| Crystal | Space group | Theory | net spin moment [μ_B/atom] |
|---|---|---|---|
| Cs4Pb9 | No. 107 | r2SCAN | 0.00 |
| TlTaB2O6 | No. 31 | PBE | 0.00 |
| WF3 | No. 193 | r²SCAN+rVV10 | 0.00 |
| ordered Na0.125Li0.875F | No. 225 | HSE06 | 0.00 |
| Lu2MnCo3 | No. 166 | r2SCAN | 1.12 |
| Y3SbSe6 | No. 11 | r²SCAN+rVV10 | 0.00 |
| Ni2RhAl3 | No. 123 | r2SCAN | 0.00 |
| TaNSe | No. 166 | r²SCAN+rVV10 | 0.00 |
| CsPd3Se3S | No. 156 | r2SCAN | 0.10 |
| Mg3Ag8Ga5 | No. 221 | r2SCAN | 0.00 |
| LiPt2Cu | No. 194 | r2SCAN | 0.00 |
| BaHfCl6 | F-43m | r²SCAN+rVV10 | 0.00 |